Computed values

Crystal; Symmetry; System; Functional; Remark; Result; lab value
rhombohedral Ba₂PBr(0001) surface; R3̄m; -; r2SCAN+rVV10; -; surface formation energy 0.45 J/m^2; -
orthorhombic Sc₃AsS(013) surface; Pnma; -; RPBE; -; "DFT-RPBE adsorption energy E_ads of H -1.17 eV; *OH adsorption energy ΔE from RPBE -2.52 eV; energy of adsorption of H minus that of OH using the Hammer–Hansen–Nørskov revised PBE (RPBE) functional 1.34 eV"; -
BaBi3; C2/m; (001) surface; r²SCAN; -; surface formation energy 0.29 J/m^2; -
monoclinic MgIrO₄; P2/c; -; PBEsol; -; total magnetic moment per atom 0.00 μB/atom; -
cubic La₃Ga₅O₁₂ (lanthanum gallium garnet); Ia3̄d; P at an interstitial site (Pᵢ); the study of a defect (r2SCAN, against HSE06's band edges); -; "mid-gap defect formation energy in the most favourable chemical-potential limit 3.17 eV; interstitial formation energy at mid-gap (elemental reference) 1.42 eV"; -
tetragonal ordered Ba₀.₂₅Sr₀.₇₅TiO₃; I4mm; substitutional Rh on the Ti site (RhTi); r2SCAN, against HSE06's band edges; -; "donor ionization energy ΔED from the conduction band edge 2.14 eV; acceptor level above the VBM 1.40 eV; distance of the deepest charge transition level from the closer band edge 1.40 eV; photon energy ħω_max at the maximum of the defect emission band 1.30 eV; classical carrier capture barrier ΔEb 0.66 eV"; -
rhombohedral ordered LiTa₀.₁₂₅Nb₀.₈₇₅O₃(101̄1) surface; R3; -; r²SCAN; -; surface formation energy 0.92 J/m^2; -
GdBiS3; Pnma; (101) surface, against: GaAs; HSE06, as a correction to r2SCAN+rVV10; -; "IP_HSE06 6.49 eV; E_vac − EC (HSE06) 4.12 eV"; -
ScFeCo2; R-3m; -; r²SCAN; -; incompressibility 146 GPa; -
monoclinic ordered Mg₀.₂₅Zn₀.₇₅Te₀.₉₃₇₅Se₀.₀₆₂₅; Cm; -; HSEsol; -; "calculated electronic band gap Eg with SOC included 2.01 eV; volumetric mass density 5.18 g/cm3; signed distance to the hull of all other phases (positive above) 23 meV atom⁻¹"; -
tetragonal Zr₃Si₂; P4/mbm; -; r²SCAN; -; volume per atom 18.7 Å^3/atom; -
trigonal TeSe; P3₁21; -; r2SCAN+rVV10; -; volume per atom 30.3 Å^3/atom; -
kyanite (Al₂SiO₅); -; As at an interstitial site (Asᵢ); the study of a defect (r2SCAN, against HSE06's band edges); -; "mid-gap defect formation energy in the most favourable chemical-potential limit 8.81 eV; interstitial formation energy at mid-gap (elemental reference) 8.81 eV"; -
1T-tin(IV) selenide; P3̄m1; -; DD-r2SCANH with spin-orbit coupling; -; calculated bandgap energy 1.35 eV; band gap 1.0 eV
monoclinic Mn₄FeGa(001) surface; C2/m; -; the study of adsorption in BEEF-vdW (on RPBE's structures); -; "BEEF-vdW ensemble spread of the H* binding energy 0.07 eV; σ(E_ads) of CH₃ from the BEEF-vdW ensemble 0.18 eV; BEEF-vdW error estimate for the adsorption energy of H relative to that of CH₃ 0.16 eV"; -
orthorhombic Ca₃Zn₂Ge₃; Cmcm; -; r²SCAN; -; incompressibility 58 GPa; -
InTe2; P-3m1; -; r2SCAN+rVV10; -; "shear modulus of elasticity 15 GPa; modulus of elasticity in tension 40 GPa"; -
tetragonal CaMn₄Al₈; I4/mmm; -; r²SCAN; -; mean formation energy of a set of vacancies 1.54 eV; -
tetragonal CaGeO₃ (calcium metagermanate); I4₁/a; -; the study of doping limits (r2SCAN, against HSE06's band edges); -; "n-type doping limit below the conduction band minimum 0.36 eV; p-type pinning energy relative to the VBM 1.93 eV"; -
tetragonal La₂Pt₃CuSi₄; P4̄m2; -; r²SCAN; -; "shear modulus of elasticity 65 GPa; modulus of elasticity in tension 169 GPa"; -
monoclinic ordered BeSnAs₀.₅P₁.₅; C2; -; evGW0 from r2SCAN; -; smallest direct gap from eigenvalue self-consistent GW0 1.83 eV; -
wolframite-type ScTaO4; P2/c; -; HSE06; -; volume per atom 11.6 Å^3/atom; -
tetragonal HfGeAs(001) surface; P4/nmm; -; r²SCAN; -; surface formation energy 0.85 J/m^2; -
Nb2SnC MAX phase; P63/mmc; -; r²SCAN; -; "shear modulus of elasticity 85 GPa; modulus of elasticity in tension 220 GPa"; Young's modulus 216 GPa (211 MAX phase)
stannite Ag₂CdSnS₄(001) surface; -; -; r2SCAN+rVV10; may be polar; surface formation energy 1.19 J/m^2; -
tetragonal BaSm₂FeTe₅; I4/mcm; -; r²SCAN; -; volume per atom 31.9 Å^3/atom; -
Ti3SnC2; P63/mmc; (10-12) surface; LDA; -; surface formation energy 2.32 J/m^2; -
rhombohedral ordered MgSe₀.₅S₀.₅; R3̄m; -; HSE06; -; total magnetic moment per atom 0.00 μB/atom; -
orthorhombic BeIn₂GeN₄; Pmn2₁; -; HSE06; -; "calculated Eg^dir 2.14 eV; calculated electronic band gap Eg with SOC included 2.14 eV"; -
orthorhombic Mn₂CoGe(010) surface; Imm2; slab: large; r²SCAN; -; r²SCAN adsorption energy of C 1.80 eV; -
tetragonal Cd₅OS₄; I4̄; neutral Cd vacancy (VCd), Cd-rich; r²SCAN; -; E_form 3.98 eV; -
trigonal Lu₃SbSe₂; P3̄m1; -; HSE06 with spin-orbit coupling; -; calculated bandgap energy 0.00 eV; -